DFT results

a-In-Mg-O (In:Mg = 5:1) containing an H_i defect, 145-atom supercell, sample 5
functional: r2SCAN + transition-state theory
remark: a learned potential made the glass; the activation energy is too high, to judge by measurements on In-Ga-Zn oxides
log10 D (cm²/s) at 100 °C, q = +1: -14.5
log10 D (cm²/s) at 200 °C, q = +1: -11.8
log10 D (cm²/s) at 300 °C, q = +1: -10.0
log10 D (cm²/s) at 400 °C, q = +1: -8.9

interstitial hydrogen in amorphous indium tin zinc oxide (In:Sn:Zn = 4:1:1), 150-atom supercell, sample 1
functional: HISS + transition-state theory with r2SCAN prefactors
remark: a learned potential made the glass; the activation energy is too high, to judge by measurements on In-Ga-Zn oxides
log10 D (cm²/s) at 100 °C, q = +1: -18.0
log10 D (cm²/s) at 200 °C, q = +1: -14.3
log10 D (cm²/s) at 300 °C, q = +1: -12.0
log10 D (cm²/s) at 400 °C, q = +1: -10.4